Calculated properties

bare Cu2O(111) surface, surface Cu atom (bonded to O, and to O of the adsorbate; 0.6 Å below the adsorbate-free surface's top heavy atom) beside intact adsorbed iPrOH, coverage 0.81 per nm²
functional: r²SCAN ΔSCF on r²SCAN+rVV10 geometries
remark: its lab check passed, but had no case like this; another termination may be more stable; the surface is metastable, as it has a lower form; includes a rearrangement of the slab; its calibration, in a metal, may not carry over; less sure for a transition metal in a compound
Cu 2p3/2 core ionization energy (relative to the vacuum level of the surface with no adsorbate, calibrated using one experimental peak): 937.69 eV

Cu(100) (clean surface), surface Cu atom (bonded to H and 8 Cu; level with the adsorbate-free surface's top heavy atom; one of 4 alike) beside adsorbed atomic H, coverage 0.99 per nm²
functional: PBEsol ΔSCF on r²SCAN+rVV10 geometries
Cu 2p3/2 core-level binding energy (CLBE, Fermi-level reference, aligned to one measured peak): 932.61 eV
XPS chemical shift of Cu 2p3/2 from the substrate component: -0.21 eV

SiO2(101) (α-cristobalite, single SiOH: 4.9 nm⁻²), Cu atom (in C5H12CuNO; bonded to O and N, and to 2 O of the surface) of the adsorbed product of the step O-H* + Cu(dmap)2 → O-Cu(dmap)* + Hdmap (dmap = 1-dimethylamino-2-propoxo), coverage 0.61 per nm²
functional: PBEsol ΔSCF on r²SCAN+rVV10 geometries
remark: its lab check passed, but had no case like this; its calibration, in a metal, may not carry over; the product may have lower forms; about the mean of a spin-split line; less sure for a transition metal in a compound
Cu 2p3/2 core ionization energy (relative to the vacuum level of the surface with no adsorbate, calibrated using one experimental peak): 939.50 eV